Calculated properties

compound  space group  case  method  remark  result
polar orthorhombic (Pca21) HfO2 with Ca on 3.12% of the cation sites and compensating vacancies on 1.56% of the O sites  -  (111) film at +2% biaxial strain, one quasi-random Hf31CaO63 cell, lowest unconstrained path found for polarization reversal in 32 formula units  r²SCAN+rVV10  -  transition-state volume per cation 33.86 Å^3; calculated band gap (at the transition state) 4.41 eV
clean m-HfO2(-111)  -  C atom (bonded to 3 H and C; 2.3 Å above the adsorbate-free surface's top heavy atom) of intact adsorbed AlEt3, surface coverage 0.76 nm⁻²  HSE06 ΔSCF on r²SCAN+rVV10 geometries  not checked against measurements  C 1s core-level shift with respect to C bound to 3 H and one C in gas-phase triethylaluminum -1.03 eV
monoclinic As2Se3  P21/c  interstitial Mg, with the pure elements as reservoirs  r²SCAN+rVV10 with HSE06 band edges  a lower state may be missing; not checked against measurements  formation energy with the Fermi level at midgap -1.27 eV; ground-state defect charge for EF − EV = Eg/2 2 e
Al  Fm-3m  cleavage through a sheet of interstitial H in the (111) plane, 1.61 H per nm² or 1 per 9 primitive cells of the plane, neutral cell, cut between atomic planes 2.30 Å apart, with H on the relaxed surface after cleaving  r2SCAN  -  QTAIM atomic charge q(H) -0.97 e; closest H-Al contact 1.908 Å; H height above the topmost host atom 0.89 Å
MoOI* dissociation to MoO* + I* at the (110) surface of molybdenum  -  -  optB88-vdW//rev-vdW-DF2  this method puts whole depositions too far uphill  reaction energy E_rxn, non-interacting separate adsorbates 0.23 eV
isolated neutral Te–W atom pair  -  lowest state found, referenced to the free atoms  scalar-relativistic PBE0  not checked against measurements  interaction energy ΔE_int at 0.4 Å 8352.2 eV; interaction energy ΔE_int at 0.45 Å 5771.3 eV; interaction energy ΔE_int at 0.5 Å 4120.5 eV; interaction energy ΔE_int at 0.6 Å 2254.3 eV; interaction energy ΔE_int at 0.7 Å 1289.6 eV; interaction energy ΔE_int at 0.8 Å 761.5 eV
IGZO  P2/m  H_i-O_i pair, ordered cation arrangement, net magnetization 1 μB (q = +2), 0 μB (q = +1), local-minimum rather than ground-state structure for q = +1  HISS  the pair isn't bound at some charges; one vibration describes it poorly; such barriers missed their lab check, and real ones can be far lower  classical electron capture barrier at charge +2 from the configuration coordinate diagram 0.64 eV; Marcus barrier for electron capture in charge state +2 0.31 eV; classical barrier to hole trapping by the defect in charge state +1, from configuration-coordinate curves 0.12 eV; non-radiative hole-capture barrier by Marcus theory, starting from charge state +1 0.06 eV
layered hexagonal (held flat) GaN with Sc on 33.3% of the cation sites  -  clamped to the wurtzite phase's (0001) plane at +1% biaxial strain, one quasi-random Ga32Sc16N48 cell  PBEsol  not checked against measurements  energy referenced to the wurtzite film 247.2 meV per formula unit
otherwise clean GaAs(001)-β2(2×4)  -  reaction CH3* → CH3(g) (desorption of a radical) at a surface As atom, a neighbouring As bears nothing, the dimer is a top one, 2.55 nm² cell  r²SCAN+rVV10  -  length of the As-C bond before it breaks 1.96 Å
zinc-blende Si0.5Ge0.5  F-43m  Y_Si defect, atomically ordered alloy, net magnetization 0 μB/cell (q = +1), 1 μB/cell (q = 0)  HISS  one vibration describes it poorly; such values missed their lab check  effective phonon energy ħΩ in charge state +1, along the +1/0 configuration coordinate 9 meV; Huang–Rhys S of the final charge state 0 after a vertical transition at the geometry of charge state +1 29; effective phonon energy ħΩ in charge state 0, along the +1/0 configuration coordinate 7 meV; 0 K emission peak width (FWHM) for capture of a CBM electron by the +1 charge state 0.04 eV
gaseous GeF(dmamp)  -  name: (1-dimethylamino-2-methyl-2-propoxo)fluorogermanium  ωB97X-D3(BJ)  -  energy of zero-point vibrations 5.578 eV
isolated neutral Mn–Nb atom pair  -  lowest unrestricted SCF solution located  scalar-relativistic PBE0  unlike r2SCAN's  Nα − Nβ at R = 0.4 Å 0.00
I2 stacking fault on the (0001) plane of a chemically disordered hcp Ru0.833Mo0.167 alloy  -  no solute enrichment or depletion  r2SCAN  rough  expansion normal to the fault plane 0.08 Å
a single Cu adatom on Cu(111) with Mo in a quarter of its top layer  -  -  r²SCAN+rVV10  not checked against measurements; the added element's arrangement is assumed  Ea for hopping along the fast-diffusion direction 0.345 eV; activation energy for adatom exchange with a surface atom 0.558 eV
fluorinated wurtzite ZnO(0001), with 5.6 bridging F per nm²  -  etch step *ZnF2 + *O + HF(g) + H2O(g) → *ZnF2-F + *O-H + H2O(g) (HF splitting its H-F bond over ZnF2 and O, with H2O as the proton's relay), simulation cell with a 1.08 nm² cross-section parallel to the surface  r²SCAN+rVV10  the polar slab has an unscreened field  zero-point correction to the activation barrier from the adsorbed state -0.10 eV; ZPE correction to the transition-state energy (vs. separated reactants) 0.10 eV; ZPE correction to the coadsorption energy of the two reactant molecules before reaction 0.20 eV
AgTaO3 perovskite  -  R-3c, relaxed at zero stress, pseudocubic axes a ≤ b ≤ c, monodomain, mechanically clamped response at 0 K  r²SCAN+rVV10 with PBEsol's Born charges and ε∞  this method missed its lab check; the soft mode is very sensitive to the pseudopotentials  static k-value in the a direction 220; εb(0) 220; static permittivity εc 222
diamond-cubic germanium  Fd-3m  Y_Ge defect  HSE06  this method missed its lab check  maximum stable charge state 0.00 e; lowest value of q among the stable charge states -1 e
near-interfacial oxygen vacancy in the Al2O3/Al0.25Ga0.75N(0001) system  -  interface 1, Al0.25Ga0.75N (0001) (Ga face)/amorphous Al2O3, d = 3.6 Å into the Al2O3, site bonded to 3 Al atoms  HISS  one site in one model; includes a wider rearrangement of the stack; not converged with the cell's size; a lower structure may be missing; the same calculation in HSE06 missed its lab check  energy of the +2/0 transition level relative to the valence-band edge of Al0.25Ga0.75N 3.69 eV
the reaction CH3CH2CH3* → CH3CH2CH2* + H* on Si-terminated tetragonal WSi2(112)  -  -  harmonic transition-state theory on optB88-vdW//rev-vdW-DF2  the same calculation in rev-vdW-DF2 missed its lab check on barriers  log10 kf(200 °C) in s⁻¹ -3.2; log10 kf(300 °C) in s⁻¹ -0.6; log10 kf(400 °C) in s⁻¹ 1.2; log₁₀(k_−1/s⁻¹), reverse step, per site with θ = 1 for each reacting adsorbate, T = 300 °C -7.2; log10 of the reaction probability per gas-surface collision at 300 °C -12.4
rhodium  Fm-3m  arsenic replacing rhodium at the intrinsic stacking fault on the (111) plane  r2SCAN  not checked against measurements  E_seg at the site nearest the fault plane, negative for binding -0.112 eV
Si vacancy with added 4 H near the interface of nitrided SiO2 on 4H-SiC(11-20)  -  2.2 Å deep in the 4H-SiC, measured from interface 1  r2SCAN  one site in one model; the defect moves or rebonds away from this site; includes a wider rearrangement of the stack; not checked against measurements  total energy gain from adding 4 free H atoms, charge state +1 throughout 13.75 eV; total energy gain from adding 4 free H atoms, charge state 0 throughout 15.96 eV; binding energy (positive if bound) relative to 4 free H atoms (Fermi level at mid-gap of 4H-SiC) 15.89 eV
polar orthorhombic (Pca21) ZrO2 with Y on 3.12% of the cation sites, Sc on 3.12% of the cation sites and compensating vacancies on 1.56% of the O sites  -  stress-free, one quasi-random Zr30YScO63 cell, single domain, axis 1 the long one and 3 along the polarization as counted from fluorite  r2SCAN  not checked against measurements  C44 80 GPa; C55 75 GPa; C66 109 GPa
an intermediate of the gas-phase oxidative addition Rh(MeCp) + Si2H6 → Rh(MeCp)(SiH3)2  -  triplet, with both the old and the new bonds  ωB97M-V//ωB97X-D3(BJ)  not checked against measurements  H_rel (298 K, separated reactants as zero) -126.9 kJ mol⁻¹
Zr2Si  I4/mcm  interstitial N  RPBE + defect scattering theory  not checked against measurements  isotropic average of the dilute-limit defect resistivity per at.% 46.5 μΩ cm per at.%